Computed values

According to HSE06, nitrogen incorporated in place of oxygen in a low-density amorphous InGaZnO4 network (mass density 5.53 g/cm³) (mean over sites) (remark: a learned potential made the glass; not checked against measurements, and a related check on crystals missed; a single hole may be bound too weakly) has a transition level below conduction band (+1/0) of 0.84 eV, a transition level below conduction band (0/-1) of 0.90 eV, a transition level above valence band (+1/0) of 1.66 eV and a transition level above valence band (0/-1) of 1.60 eV.